Computed values

- tetragonal Al3Ta (space group I4/mmm, #139), D0₂₂, uniaxial tension along [111], other stresses relaxed: r²SCAN (remark: past the first instability in r2SCAN) d_min(Ta–Al) at peak stress (neighbor pairs of the unstrained lattice) 2.66 Å, longest Ta-Al distance at maximum stress among pairs that are neighbours in the undeformed lattice 3.43 Å, shortest interatomic distance d(Al–Al) at the highest stress for pairs that were neighbours before straining 2.59 Å, largest separation of initially neighboring aluminum atoms at the highest stress reached 3.40 Å